Simulation summary

AgK2SbO4 [I-4], +2% biaxial strain in the (001) plane
functional: r2SCAN
relative permittivity εr (electronic contribution, averaged over directions): 3.286
long-wavelength index of refraction (isotropic average): 1.813

IrTa2 [I4/mmm]
functional: LDA
near-Fermi-level density of states (DOS, window half-width ≈ 0.2 eV): 0.829 states/eV per atom
Fermi-surface average of vF: 5.199 10⁵ m/s

Al2Cd3ZnSrBaSi2 [P1]
functional: optB88-vdW
near-Fermi-level density of states (DOS, window half-width ≈ 0.4 eV): 0.283 states/eV per atom

Tl2O6BrCl [R3m]
functional: r2SCAN
directionally averaged hole effective mass (harmonic mean): 1.490 mₑ
largest normal-mode wavenumber at the simulation cell's Brillouin-zone center: 925.9 cm⁻¹
excess enthalpy over a mechanical mixture of R3m TlO3Cl and R3m TlO3Br: 3.853 meV per atom

Al3MgBa [I-4m2]
functional: HISS
mean atomic volume: 25.0 A^3/atom

PdGe [P213], at 5 GPa
functional: HSE06
near-Fermi-level density of states (DOS, window half-width ≈ 0.2 eV): 0.243 states/eV per atom

Ga3P2As [P3m1], +1.5% biaxial strain in the (0001) plane
functional: MACE-MPA-0+D3(BJ) (machine-learned potential)
mean atomic volume: 21.5 A^3/atom

Co4Ge [I4/m]
functional: r2SCAN
near-Fermi-level density of states (DOS, window half-width ≈ 0.4 eV): 0.737 states/eV per atom
spin polarization near the Fermi level: -55.13 %
largest normal-mode wavenumber at the simulation cell's Brillouin-zone center: 266.0 cm⁻¹
largest atomic spin magnetic moment: 1.737 μB

WHfSe2Te2 [P3m1]
functional: r2SCAN+rVV10
E_f: -0.64 eV atom⁻¹

RhRuMo3Nb3 [Pmm2]
functional: HSE06
E_f: -0.15 eV atom⁻¹

Cd2RbCsP2 [P-3m1]
functional: PBEsol
E_f: -0.33 eV atom⁻¹

Zr6BSi2 [P-62m]
functional: PBEsol
mean atomic volume: 18.1 A^3/atom

WZrN [Imma]
functional: r2SCAN
E_f: -0.72 eV atom⁻¹

Mg2RuH6 [Fm-3m]
functional: WC
remark: doubtful
directionally averaged hole effective mass (harmonic mean): 7.956 mₑ

ZnSnSb2 [I-42d], +1.5% biaxial strain in the (110) plane
functional: SevenNet-0+D3(BJ) (machine-learned potential)
remark: without LO-TO splitting
highest optical phonon frequency at Γ: 190 cm⁻¹

V2LuLaO8 [I-4m2], -0.5% biaxial strain in the (001) plane
functional: r2SCAN+rVV10
mean atomic volume: 13.7 A^3/atom

Cu2NiLa [R-3m]
functional: HSE06
calculated band gap Eg: 0.00 eV

B2PSb [R3m], +1.5% biaxial strain in the (0001) plane
functional: r2SCAN
lattice strain Δd/d0 of the (0001) planes: -0.342 %

MgLiKTe2 [P3m1]
functional: vdW-DF3-opt2
calculated band gap Eg: 1.84 eV

ZnBeSe2 [I-42d], +1.5% shear strain between [110] and [001]
functional: r2SCAN
mean nearest-neighbor separation: 2.291 Å
shortest Zn–neighbor distance in the first coordination shell: 2.439 Å
longest Zn–X distance (X = first-shell neighbor): 2.450 Å

TaNb5N6 [R32]
functional: PBEsol
remark: without LO-TO splitting
highest optical phonon frequency at Γ: 615 cm⁻¹

HgSn2Pb2Se5 [Cm]
functional: rev-vdW-DF2
calculated band gap Eg: 0.47 eV

Ag2Au3Zn [P4/mmm]
functional: HSE06
mean atomic volume: 17.0 A^3/atom

LaHf2Zn3In6 [C2/m]
functional: r2SCAN
remark: doubtful
excess enthalpy over a mechanical mixture of P4/mmm HfZnIn2 and P4/mmm LaZnIn2: 13.43 meV per atom